First-principles data

InSb2Te in C2/m by r2SCAN+rVV10 → interband ε2 (0.5 eV) 36, interband ε2 (0.75 eV) 38, interband ε2 (1 eV) 40, interband ε2 (1.25 eV) 58, interband ε2 (1.5 eV) 55, interband ε2 (2 eV) 28
Mg3Pt12Bi in P4/mmm by r²SCAN → interband ε2 (3 eV) 18, interband ε2 (5 eV) 6.0
GaCo3Sc4 in P4/mmm by r²SCAN → interband ε2 (3 eV) 17, interband ε2 (5 eV) 8.5
PdBaSi3 in I4mm by r²SCAN → interband ε2 (0.5 eV) 58, interband ε2 (0.75 eV) 39, interband ε2 (1 eV) 36, interband ε2 (1.25 eV) 22, interband ε2 (1.5 eV) 13, interband ε2 (2 eV) 12
FeMn2GeN in P4/mmm by r²SCAN → interband ε2 (0.5 eV) 45, interband ε2 (0.75 eV) 36, interband ε2 (1 eV) 37, interband ε2 (1.25 eV) 33, interband ε2 (1.5 eV) 28, interband ε2 (2 eV) 19
PdIrLa2Si4 in Amm2 by r²SCAN → interband ε2 (3 eV) 11, interband ε2 (5 eV) 8.8
Ca3Ni2As3 in Cmcm by r²SCAN → interband ε2 (3 eV) 8.1, interband ε2 (5 eV) 7.4
InZnZrMg in Pmmm by r²SCAN → interband ε2 (0.5 eV) 27, interband ε2 (0.75 eV) 25, interband ε2 (1 eV) 20, interband ε2 (1.25 eV) 18, interband ε2 (1.5 eV) 17, interband ε2 (2 eV) 17
Hf2TiRh3 in Immm by r²SCAN → interband ε2 (0.5 eV) 51, interband ε2 (0.75 eV) 42, interband ε2 (1 eV) 33, interband ε2 (1.25 eV) 24, interband ε2 (1.5 eV) 24, interband ε2 (2 eV) 22
Ga2CuNi3 in P-3m1 by r²SCAN → interband ε2 (3 eV) 7.4, interband ε2 (5 eV) 9.1
GaRhHfSc in P4mm by r²SCAN → interband ε2 (3 eV) 13, interband ε2 (5 eV) 12
SnCu4Ti in F-43m by r²SCAN → interband ε2 (3 eV) 14, interband ε2 (5 eV) 7.8
Ni6Ge2Sb in P-62m by r²SCAN → interband ε2 (0.5 eV) 68, interband ε2 (0.75 eV) 34, interband ε2 (1 eV) 27, interband ε2 (1.25 eV) 32, interband ε2 (1.5 eV) 29, interband ε2 (2 eV) 16
HfY2Si2 in P4/mbm by r²SCAN → interband ε2 (3 eV) 12, interband ε2 (5 eV) 9.9
La2Rh3AuGa4 in P-4m2 by r²SCAN → interband ε2 (0.5 eV) 73, interband ε2 (0.75 eV) 51, interband ε2 (1 eV) 33, interband ε2 (1.25 eV) 22, interband ε2 (1.5 eV) 16, interband ε2 (2 eV) 17
EuC10 in Im-3 by r²SCAN → interband ε2 (3 eV) 5.5, interband ε2 (5 eV) 3.3
Sc3RuB7 in Cmcm by r²SCAN → interband ε2 (3 eV) 14, interband ε2 (5 eV) 8.9
AlPtSr in P4/nmm by r²SCAN → interband ε2 (3 eV) 4.3, interband ε2 (5 eV) 4.7
Al8MoZr3 in R3m by r²SCAN → interband ε2 (0.5 eV) 80, interband ε2 (0.75 eV) 42, interband ε2 (1 eV) 33, interband ε2 (1.25 eV) 26, interband ε2 (1.5 eV) 23, interband ε2 (2 eV) 25
Ta5As4 in I4/m by r²SCAN → interband ε2 (0.5 eV) 56, interband ε2 (0.75 eV) 48, interband ε2 (1 eV) 32, interband ε2 (1.25 eV) 27, interband ε2 (1.5 eV) 28, interband ε2 (2 eV) 17
Rh3Sc4Ge in Pmmm by r²SCAN → interband ε2 (3 eV) 10, interband ε2 (5 eV) 12
La3Mg4 in I4/mmm by r²SCAN → interband ε2 (3 eV) 7.7, interband ε2 (5 eV) 3.0
NiVNb in Amm2 by r²SCAN → interband ε2 (3 eV) 21, interband ε2 (5 eV) 11
Ga3ZnCa2 in Cm by r²SCAN → interband ε2 (0.5 eV) 20, interband ε2 (0.75 eV) 20, interband ε2 (1 eV) 31, interband ε2 (1.25 eV) 19, interband ε2 (1.5 eV) 19, interband ε2 (2 eV) 25
ZnCaSrGe in F-43m by r²SCAN → interband ε2 (0.5 eV) 149, interband ε2 (0.75 eV) 53, interband ε2 (1 eV) 29, interband ε2 (1.25 eV) 42, interband ε2 (1.5 eV) 25, interband ε2 (2 eV) 17
GaMg2Si in Amm2 by r²SCAN → interband ε2 (3 eV) 37, interband ε2 (5 eV) 6.2
Pt3RhNi2 in P4/mmm by r²SCAN → interband ε2 (3 eV) 13, interband ε2 (5 eV) 5.2
Au3Cu2 in I4/mmm by r²SCAN → interband ε2 (0.5 eV) 32, interband ε2 (0.75 eV) 16, interband ε2 (1 eV) 6.1, interband ε2 (1.25 eV) 3.2, interband ε2 (1.5 eV) 2.0, interband ε2 (2 eV) 6.5
Al2TiSc in P4/mmm by r²SCAN → interband ε2 (3 eV) 13, interband ε2 (5 eV) 8.8
Rh7Y3Ge4 in C2/m by r²SCAN → interband ε2 (3 eV) 12, interband ε2 (5 eV) 7.0
Ca2PdZn4Ge3 in P-4m2 by r²SCAN → interband ε2 (0.5 eV) 33, interband ε2 (0.75 eV) 22, interband ε2 (1 eV) 23, interband ε2 (1.25 eV) 16, interband ε2 (1.5 eV) 13, interband ε2 (2 eV) 19
Ga2MnSc3 in Cmmm by r²SCAN → interband ε2 (0.5 eV) 24, interband ε2 (0.75 eV) 17, interband ε2 (1 eV) 18, interband ε2 (1.25 eV) 18, interband ε2 (1.5 eV) 19, interband ε2 (2 eV) 18